Computed values

Crystal	Symmetry	System	observed	Method	Calculated lowest direct band-gap energy E_dir [eV]
CdZnSi2S6	No. 146	+3.38% shear strain between [11-20] and [1-100]	-	GLLB-SC	2.788
KLaTi2O6	No. 38	+3% uniaxial strain along [100], other dimensions held	-	DFT-PBE	2.152
Li2PNO2	No. 36	+2% biaxial strain in the (010) plane	-	HSE06@PBE	7.232
K2ClBr	No. 166	+1% biaxial strain in the (0001) plane	-	GW (G₀W₀@PBE)	7.290
rorisite (CaFCl)	No. 129	-	-	DFT-PBE	5.678
Ga5Al3N8	Cm	-0.75% uniaxial strain along [001]	-	GLLB-SC	4.333
Li4YSbO6	No. 5	-	-	LAK	4.789
InGa3Se3S	No. 156	-	-	r2SCAN+rVV10	1.127
NaI	Fm-3m	-4.5% uniaxial strain along [111]	unstrained NaI (Fm-3m): band gap 5.9 eV	PBE+D3	3.767
MoSTe	-	two-dimensional (2D) nanosheet, +2% biaxial strain in its plane	-	HSE06@PBE	1.766
SnGeO4	No. 65	+3.6% shear strain between [001] and [010]	-	HSE06@PBE	2.756
GeSnSSe	No. 160	-	-	optB88-vdW	0.458